We ran r2SCAN on CuInSn (space group P63mc) (on the lattice of AuInSn) and found that its computed energy gap is 0.00 eV.

We ran HSE06 on monoclinic ordered Ba0.5Ca0.5AgSn (space group C2, #5) and found that its computed energy gap is 0.00 eV.

We ran PBEsol+DMFT on cubic Mn-Fe-Ni-Ga compound MnFeNiGa (space group F-43m, #216) (at 10 GPa) and found that its computed energy gap is 0.00 eV.

We ran HSE06 on rhombohedral ordered Mg0.5Zn0.5S0.5Se0.5 (space group R3m, #160) (-2.4% biaxial strain in the (10-10) plane) and found that its computed energy gap is 3.04 eV.

When tetragonal Ag-Sn compound AgSn (space group P4/nmm, #129) is calculated with HSE06, the computed energy gap is 0.00 eV.

When rhombohedral Zn2CsBO3Cl2 (space group R32, #155) (-1.5% biaxial strain in the (0001) plane, other dimensions held) is calculated with PBEsol, the computed energy gap is 3.88 eV.

When rhombohedral zinc silicon nitride (space group R-3m, #166) (at 6 GPa) is calculated with HSE06@PBE, the computed energy gap is 3.81 eV.

When trigonal CsGeSbI6 (space group P312, #149) (at 3 GPa) is calculated with HSE06, the computed energy gap is 2.67 eV.

When tetragonal Zn4PbSSe4 (space group I-4m2, #119) is calculated with HSE06, the computed energy gap is 1.70 eV.

We ran r2SCAN+D3(BJ)-ATM on indium monophosphide and found that its computed energy gap is 1.09 eV. Experimentally, it has a band gap of 1.35 eV (300 K).

When monoclinic InSbSe4 (space group C2/m, #12) is calculated with r2SCAN-L, the computed energy gap is 0.00 eV.

We ran AM05 on hexagonal yttrium tantalum nitride YTaN2 (space group P6_3/mmc, #194) and found that its computed energy gap is 0.00 eV.

We ran BLYP on hexagonal Ca-Ni-Zn compound CaNiZn4 (space group P-6m2, #187) (on the lattice of CaNiCu4) and found that its computed energy gap is 0.00 eV.

When orthorhombic Pt-Pd-Ga compound PtPd2Ga (space group Fmmm, #69) is calculated with HISS, the computed energy gap is 0.00 eV.

When monoclinic Al2Ga4N4SbP (space group Cm, #8) (+1.5% biaxial strain in the (100) plane) is calculated with HSE06, the computed energy gap is 0.00 eV.

When CuS2 (space group Pnnm) is calculated with r2SCAN+D3(BJ), the computed energy gap is 0.00 eV. Measurements on CuS2 (pyrite, Pa-3) find a band gap of 0 eV (a metal, no gap).

When tetragonal lithium barium titanium oxide Li2BaTiO4 (space group I-42m, #121) is calculated with HSE06, the computed energy gap is 6.08 eV.

We ran vdW-DF on cubic Ba-Ag compound BaAg5 (space group F-43m, #216) and found that its computed energy gap is 0.00 eV.

When monoclinic BiLaNa2Te3S (space group Pm, #6) is calculated with DD-r2SCANH, the computed energy gap is 2.43 eV.

We ran HSE06 on monoclinic sodium indium gallium bromide NaIn2GaBr4 (space group P2/m, #10) and found that its computed energy gap is 1.82 eV.

We ran LDA on Mg2NiPd (space group Fm-3m) (on the lattice of Mg2NiCu) and found that its computed energy gap is 0.00 eV.

When triclinic Sc2MgSe2Te2 (space group P1, #1) (on the lattice of MgGa2Se2Te2) is calculated with r2SCAN, the computed energy gap is 1.59 eV.

When monoclinic cesium rubidium indium fluoride Cs2RbInF4 (space group P2/m, #10) is calculated with PBEsol+D3(BJ), the computed energy gap is 2.90 eV.

We ran WC on monoclinic potassium bismuth oxide KBiO2 (space group C2/c, #15) (+1% biaxial strain in the (010) plane) and found that its computed energy gap is 1.73 eV.

When D022 vanadium trialuminide (+1% biaxial strain in the (110) plane) is calculated with r2SCAN-L, the computed energy gap is 0.00 eV.

We ran HISS on tetragonal strontium copper germanide SrCuGe3 (space group I4mm, #107) (on the lattice of SrPtGe3) and found that its computed energy gap is 0.00 eV.

We ran HSE06 on cubic Pd-Cu-Bi compound PdCu4Bi (space group F-43m, #216) (on the lattice of PdCu4Sb) and found that its computed energy gap is 0.00 eV.

When monoclinic strontium zinc phosphide Sr3Zn2P4 (space group C2/m, #12) is calculated with LDA, the computed energy gap is 0.00 eV.

When tetragonal Ta-Pb compound Ta2Pb (space group I4/mmm, #139) is calculated with LDA, the computed energy gap is 0.00 eV.

We ran HSE12s on Ta5In3 (space group Cmmm) and found that its computed energy gap is 0.00 eV.

When hexagonal lutetium yttrium gallium nitride Lu3Y2GaN6 (space group P-6m2, #187) (on the lattice of Sc3Y2GaN6) is calculated with GAM, the computed energy gap is 1.22 eV.

We ran HISS on monoclinic Cr-Ir compound CrIr2 (space group C2/m, #12) and found that its computed energy gap is 0.00 eV.